DFT results

Compound, Functional, Remark, Thermochemical threshold energy at 0 K [eV]
the gas-phase dissociative electron attachment e⁻ + Nb(O)H3 → Nb(O)H2 + H⁻, PBE0-D3(BJ)//ωB97X-D3(BJ), not checked against measurements, 2.21
gas-phase dipolar dissociation e⁻ + InI → In⁺ + I⁻ + e⁻, CCSD(T)//ωB97X-D3(BJ), not checked against measurements, 5.95
ion-pair production in the gas phase (e + Ni(CO)₂(PF₃) → Ni(CO)₂⁺ + PF₃⁻ + e), B2GP-PLYP-D3(BJ)//ωB97X-D3(BJ), not checked against measurements; the double hybrid and the other functionals disagree, 10.87
gas-phase dissociative ionization e⁻ + Ti(MeCp)I3 → TiI3⁺ + MeCp + 2 e⁻, PBE0-D3(BJ)//ωB97X-D3(BJ), not checked against measurements, 11.61
SnHBr⁻ formation by electron attachment to gas-phase SnH₂Br with loss of a neutral hydrogen atom, ωB97M-V//ωB97X-D3(BJ), not checked against measurements, 0.13
gas-phase dissociative ionization e⁻ + AlH2(NHMe) → AlH2⁺ + NHMe + 2 e⁻, PBE0-D3(BJ)//ωB97X-D3(BJ), not checked against measurements, 11.33
electron ionization of gaseous SiH₂(CO) with neutral loss of SiH₂ to leave CO⁺ and 2 free electrons, r²SCAN-D4//ωB97X-D3(BJ), not checked against measurements, 15.34
dissociative ionization of gaseous SiH₃Cl into SiH₃ + Cl⁺ + 2 e⁻ by electron impact, ωB97M-V//ωB97X-D3(BJ), not checked against measurements, 17.69
dipolar dissociation (DD) channel e⁻ + CoF₃ → F⁻ + [CoF₂]⁺ + e⁻ (gas phase), B2GP-PLYP-D3(BJ)//ωB97X-D3(BJ), not checked against measurements, 10.76
gas-phase ion-pair formation e⁻ + GaMeEt → GaMe⁺ + C2H5⁻ + e⁻, CCSD(T)//ωB97X-D3(BJ), not checked against measurements, 9.29
ion-pair production in the gas phase (e + Zr(SiCl₃)Cl₃ → ZrCl₃⁺ + SiCl₃⁻ + e), B2GP-PLYP-D3(BJ)//ωB97X-D3(BJ), not checked against measurements, 7.56
gas-phase ion-pair formation e⁻ + SiMe3(NHSiMe3) → SiMe2(NHSiMe3)⁺ + CH3⁻ + e⁻, ωB97M-V//ωB97X-D3(BJ), not checked against measurements, 9.25